orthorhombic Ca3 Nb2 O8 Sr3 (Fmmm) / DFT (r2SCAN) / formation energy -2.5 eV per atom
trigonal As5 Ga3 In3 Sb1 (P3m1), V_Ga× center (site 1 of 3), calculated in a cell of 36 atoms / DFT (r2SCAN) (remark: doubtful: the moment doesn't fit the electron count, so bands are partly filled on this k-mesh) / net spin moment of the cell 0.778 μB / largest spin moment on one atom 0.129 μB
orthorhombic Pt1 Si2 Ti1 (Pmn2_1) / DFT (PBE) / volume 15 Å³ per atom
rhombohedral Al3 Lu1 O6 (R3), V_Lu× center, calculated in a cell of 40 atoms / DFT (PBEsol) / mean outward shift of the defect site's first shell of neighbours 0.116 Å / largest shift of a host atom 0.207 Å
diamond cubic silicon (Fd-3m), (110) surface plane, d_slab = 5.8 Å, hydrogen termination / DFT (PBEsol) / surface energy relative to the bulk and H2 molecules 0.179 J/m²
cubic Ag1 Se1 (F-43m), (110) surface plane, t_film = 6.3 Å / PW91 (remark: doubtful: it includes the strain energy of another functional's geometry) / surface energy 0.3 J/m²
MgTe (Cmc21), neutral Te vacancy, under +1.5% of biaxial strain in the (10-10) plane, 32-atom cell, Mg-rich / MACE-MPA-0 (machine-learned potential) / formation energy 2.0 eV
trigonal Fe2 Ni1 (P-3m1), (10-10) surface plane, t_film = 7.0 Å / DFT (PBE) / calculated band gap 0.0 eV
monoclinic C5 W6 (C2/m), (110) surface plane, t_film = 13.1 Å / DFT (LDA) / calculated band gap 0.0 eV
Ga6PAs5 (P3m1), neutral As vacancy (site 3 of 5), 36-atom cell / DFT (PBEsol) (remark: doubtful) / net spin moment of the cell 0.249 μB / largest spin moment on one atom 0.028 μB
La2SnS5 (Pbam), (100) surface, 11.9 Å film / DFT (PBE) / electron affinity 5.5 eV
monoclinic Mo4 S5 Se1 Te2 (Cm) / rev-vdW-DF2 / hole mass (harmonic mean over directions) 1.108 m_e
orthorhombic Al2 As1 In2 P3 (Pmm2) / DFT (r2SCAN) / volume 24 Å³ per atom
Ta2NbCN2 (Amm2), (010) surface, 18.5 Å film / DFT (LDA) (remark: doubtful: it includes the strain energy of another functional's geometry) / surface energy 3.8 J/m²
monoclinic Hf1 Si4 Ti1 Zr2 (Pm) / DFT (PBEsol) / density of states within about 0.4 eV of the Fermi level 0.346 states/eV per atom
orthorhombic Fe3 Ni1 Pd1 Pt1 (Amm2) / MACE-MPA-0 (machine-learned potential) / bulk modulus 177 GPa